Computed values

HSE06 on r2SCAN geometries run on amorphous In-Ga-Zn oxide (In:Ga:Zn = 10:1:1), In atom (bonded to 5 O; 2.75 Å from the defect) at an O vacancy holding one H (charge +1; as H on metal; the missing O was bonded to 3 In and 1 Zn; nearest metals In at 2.2 Å, In at 2.3 Å, Zn at 2.7 Å, In at 2.7 Å and Zn at 3.6 Å) (remark: such values missed their lab check, which had only other elements; a learned potential made the glass) finished: quadrupole coupling C_Q of ¹¹⁵In = -451 MHz
DFT-r2SCAN run on amorphous In-Ga-O with In:Ga = 2:1, In atom (bonded to 5 O; to 6 O without the defect; 3.95 Å from the defect) at an O vacancy holding one H (charge +1; as H on metal; the missing O was bonded to 4 In; nearest metals In at 2.2 Å, In at 2.2 Å, In at 2.5 Å, In at 2.6 Å and Ga at 3.6 Å) (remark: such values missed their lab check, which had only other elements; a learned potential made the glass) finished: quadrupole coupling C_Q of ¹¹⁵In = -172 MHz, field-gradient asymmetry η = 0.81
r2SCAN with semicore states run on amorphous In-Zn-O with In:Zn = 2:1, In atom (bonded to 4 O at 2.07 to 2.14 Å), defect-free, melt-quenched sample 6 (remark: such values missed their lab check, which had only other elements; a learned potential made the glass) finished: quadrupole coupling C_Q of ¹¹⁵In = 199 MHz
HSE06 on r2SCAN geometries run on amorphous oxide with a metal composition of In:Ga:Zn = 3:2:1, In atom (bonded to 6 O; 2.67 Å from the defect) at interstitial H (charge +1; as a hydroxyl; nearest metals Ga at 2.4 Å, Zn at 2.4 Å, Zn at 2.6 Å, In at 2.6 Å and In at 2.7 Å) (remark: such values missed their lab check, which had only other elements; a learned potential made the glass) finished: quadrupole coupling C_Q of ¹¹⁵In = 268 MHz
r2SCAN with semicore states run on amorphous In-Zn-O with In:Zn = 5:1, In atom (bonded to 6 O at 2.10 to 2.44 Å), defect-free, melt-quenched sample 4 (remark: such values missed their lab check, which had only other elements; a learned potential made the glass) finished: quadrupole coupling C_Q of ¹¹⁵In = 207 MHz
DFT-r2SCAN run on amorphous In2O3 (a-In2O3), In atom (bonded to 6 O; 2.89 Å from the defect) at interstitial H (charge -1; as a hydroxyl; nearest metals In at 2.6 Å, In at 2.7 Å, In at 2.7 Å, In at 2.9 Å and In at 2.9 Å) (remark: such values missed their lab check, which had only other elements; a learned potential made the glass; metals trap two of the electrons, and in HSE06 such forms are almost never as stable as charge +1; includes a lasting rearrangement of the glass) finished: quadrupole coupling C_Q of ¹¹⁵In = -251 MHz, field-gradient asymmetry η = 0.62
LAK on r2SCAN geometries run on amorphous In-Ga-O with In:Ga = 3:1, In atom (bonded to 5 O; 3.89 Å from the defect) at an O vacancy (charge +2; the missing O was bonded to 2 In and 1 Ga; nearest metals Ga at 2.3 Å, In at 2.5 Å, In at 2.5 Å, Ga at 2.6 Å and In at 2.9 Å) (remark: such values missed their lab check, which had only other elements; a learned potential made the glass) finished: quadrupole coupling C_Q of ¹¹⁵In = -61 MHz
r2SCAN with semicore states run on amorphous In-Ga-O with In:Ga = 1:1, In atom (bonded to 5 O at 2.08 to 2.22 Å), defect-free, melt-quenched sample 6 (remark: such values missed their lab check, which had only other elements; a learned potential made the glass) finished: quadrupole coupling C_Q of ¹¹⁵In = -131 MHz